Computed values

| Compound | Case | Theory | Remark | Result |
|---|---|---|---|---|
| lanthanum and molybdenum co-doped HfO2, monoclinic P21/c polymorph, 6.25% and 3.12% of cation sites respectively | zero pressure, one Hf29La2MoO64 SQS | r2SCAN+rVV10 | - | effective coordination number of O 3.3; mean bond length of O 2.126 Å |
| Hf0.5Zr0.5O2 in the tetragonal P42/nmc structure with Gd replacing 6.25% of the cations, charge-balanced by vacancies on 1.56% of the O sites | zero pressure, one Hf15Zr15Gd2O63 SQS | r2SCAN+rVV10 | the tetragonal cell is distorted, and is tetragonal only on average; the atoms moved further after the cell was relaxed, which leaves some stress | effective coordination number of O 3.4; mean bond length of O 2.151 Å |
| antipolar orthorhombic (Pbca) Hf0.5Zr0.5O2 with Y on 6.25% of the cation sites and compensating vacancies on 1.56% of the O sites | clamped to the polar phase's (111) plane at -2% biaxial strain, in its own lowest orientation, one quasi-random Hf15Zr15Y2O63 cell | r2SCAN+rVV10 | - | effective coordination number of O 3.4; mean bond length of O 2.128 Å |
| polar orthorhombic Hf0.5Zr0.5O2 (space group 29) with cation-site Lu at 12.5% and compensating O vacancies on 3.12% of the O sublattice | zero pressure, one Hf14Zr14Lu4O62 SQS | r2SCAN+rVV10 | - | effective coordination number of O 3.4; mean bond length of O 2.142 Å |
| Ce-doped monoclinic Hf0.5Zr0.5O2 (P21/c) with 6.25% of cation sites substituted | in-plane cell vectors of the polar phase's (111) plane scaled by -1% biaxial strain, own orientation of lowest energy, one special quasi-random Hf15Zr15Ce2O64 cell | r2SCAN+rVV10 | the monoclinic phase is strongly distorted | effective coordination number of O 3.2; mean bond length of O 2.131 Å |
| Si-doped antipolar orthorhombic Pbca Hf0.5Zr0.5O2 with 6.25% of the cation sites occupied by Si | in-plane cell vectors of the polar phase's (001) plane scaled by -1% biaxial strain, own orientation of lowest energy, one special quasi-random Hf15Zr15Si2O64 cell | r2SCAN+rVV10 | - | effective coordination number of O 3.2; mean bond length of O 2.094 Å |
| (Ga, F)-codoped Pbcn Hf0.5Zr0.5O2 with 6.25% of the cations replaced by Ga and 3.12% of the anions by F | zero pressure, one Hf15Zr15Ga2O62F2 SQS | r2SCAN+rVV10 | - | effective coordination number of O 2.9; mean bond length of O 2.075 Å; effective coordination number of F 2.9; mean bond length of F 2.219 Å |
| scandium and tantalum co-doped ZrO2, monoclinic P21/c polymorph, 12.5% and 12.5% of cation sites respectively | zero pressure, one Zr24Sc4Ta4O64 SQS | r2SCAN+rVV10 | - | effective coordination number of O 3.4; mean bond length of O 2.125 Å |
| zb-ZnO:Li,Sc with Li on 25% and Sc on 25% of cation sites | zero pressure, one Zn24Li12Sc12O48 SQS | r2SCAN+rVV10 | - | effective coordination number of O 3.9; mean bond length of O 1.976 Å |
| tetragonal HfO2:Sc,Ta (P42/nmc, 6.25% Sc and 6.25% Ta relative to all cations) | zero pressure, one Hf28Sc2Ta2O64 SQS | r2SCAN+rVV10 | - | effective coordination number of O 3.2; mean bond length of O 2.122 Å |
| tetragonal (P42/nmc) Hf0.5Zr0.5O2 with Ce on 18.8% of the cation sites | stress-free, one quasi-random Hf13Zr13Ce6O64 cell | r2SCAN+rVV10 | the tetragonal cell is distorted, and is tetragonal only on average | effective coordination number of O 3.4; mean bond length of O 2.170 Å |
| polar orthorhombic Hf0.5Zr0.5O2 (space group 29) with cation-site Mg at 3.12% and compensating O vacancies on 1.56% of the O sublattice | in-plane cell vectors of the polar phase's (111) plane scaled by -1% biaxial strain, own orientation of lowest energy, one special quasi-random Zr16Hf15MgO63 cell | r2SCAN+rVV10 | - | effective coordination number of O 3.4; mean bond length of O 2.128 Å |
| wurtzite Al0.75Sc0.25N doped with O (6.25% of anion sites), charge-compensated by cation vacancies (2.08% of cation sites) | (0001) film, biaxial strain ε = +2%, one quasi-random cation arrangement in an Al35Sc12N45O3 cell | r2SCAN+rVV10 | - | effective coordination number of O 2.7; mean bond length of O 1.881 Å |
| polar orthorhombic Hf0.5Zr0.5O2 (space group 29) with cation-site Gd at 12.5% and compensating O vacancies on 3.12% of the O sublattice | (001) film, biaxial strain ε = 0%, one quasi-random cation arrangement in a Hf14Zr14Gd4O62 cell | r2SCAN+rVV10 | - | effective coordination number of O 3.3; mean bond length of O 2.146 Å |
| antipolar orthorhombic (Pbca) Hf0.5Zr0.5O2 with Co on 6.25% of the cation sites and compensating vacancies on 3.12% of the O sites | stress-free, one quasi-random Hf15Zr15Co2O62 cell | r2SCAN+rVV10 | - | effective coordination number of O 3.4; mean bond length of O 2.132 Å |
| polar orthorhombic (Pca21) HfO2 with Y on 6.25% of the cation sites and Nb on 6.25% of the cation sites | (001) film, biaxial strain ε = +2%, one quasi-random cation arrangement in a Hf28Y2Nb2O64 cell | r2SCAN+rVV10 | - | effective coordination number of O 3.3; mean bond length of O 2.139 Å |